Compound; Symmetry; Functional; Result
Pb₂V₂O₇ (lead pyrovanadate); P2₁/c; r²SCAN; "lead 6s occupation number per atom 1.9; barycentre of the filled part of the Pb 6s band referenced to the valence band edge Ev -4.95 eV; lead 6p occupation number per atom 0.8; barycentre of the filled part of the Pb 6p band referenced to the valence band edge Ev -3.12 eV; vanadium 3d occupation number per atom 3.0; barycentre of the filled part of the V 3d band referenced to the valence band edge Ev -3.23 eV"
AgLiKCl₃; P2₁/m; r²SCAN+rVV10; "potassium 3p occupation number per atom 6.0; barycentre of the filled part of the K 3p band referenced to the valence band edge Ev -12.11 eV; silver 4d occupation number per atom 9.9; barycentre of the filled part of the Ag 4d band referenced to the valence band edge Ev -1.77 eV; chlorine 3p occupation number per atom 5.7; barycentre of the filled part of the Cl 3p band referenced to the valence band edge Ev -2.17 eV"
Ta₃Sr₂Ba₅O₁₅; I4; r²SCAN; "barium 5p occupation number per atom 5.9; Ba 5p-band center vs. EF (occupied states) -10.54 eV; tantalum 5d occupation number per atom 2.4; Ta 5d-band center vs. EF (occupied states) -2.99 eV; oxygen 2p occupation number per atom 5.1; O 2p-band center vs. EF (occupied states) -1.60 eV"
Ba₃Li₂I₈; C2/m; r²SCAN+rVV10; "barium 5p occupation number per atom 6.0; barycentre of the filled part of the Ba 5p band referenced to the valence band edge Ev -12.36 eV; iodine 5p occupation number per atom 5.7; barycentre of the filled part of the I 5p band referenced to the valence band edge Ev -1.23 eV"